LDA run on La2CdSi(010) surface (Amm2, no. 38), film 9.1 angstroms in thickness (remark: doubtful: it includes the strain energy of another functional's geometry) finished: specific surface energy = 1.1 J/m²
PBEsol run on Fe2Co4Ni, (100) surface slab, thickness ≈ 10 Å, indices referred to the ordered cell, Mn substituted for the outermost Co finished: net magnetization = 2.1 μB/atom
HSE06 run on Ag2BrCl (P4/mmm, no. 123) (remark: doubtful: the step to a band edge, which was taken from another method's bands, may not hold here) finished: calculated band gap Eg = 2.0 eV
PBEsol run on Ga3Al2As5 (P1, no. 1), neutral As vacancy (V_As) (site 1 of 5), simulation box of 30 atoms (remark: doubtful: the moment doesn't fit the electron count, so bands are partly filled on this k-mesh) finished: net spin magnetization integrated over the cell = 0.778 μ_B, highest spin moment of any atom = 0.051 μ_B
PET-OMat-S (machine-learned potential) run on TaMo3S6Te2 (P-6m2, no. 187), neutral Te vacancy (V_Te), 36-atom supercell, referenced to the pure elements (remark: doubtful: it includes the strain energy of another functional's geometry) finished: E_form = 1.3 eV
PBE run on RuIrNiCu (Pmm2) finished: atomic volume = 13 Å^3/atom
r²SCAN+D4 run on zinc-blende BeTe(110) surface, film 5.9 angstroms in thickness finished: E_vac − E_CBM = 4.1 eV
GFN1-xTB (tight binding) run on Si2CGe (Pmm2, no. 25), neutral Ge vacancy (V_Ge), simulation box of 32 atoms finished: DOS near EF (about ±0.4 eV) = 0.243 states/eV per atom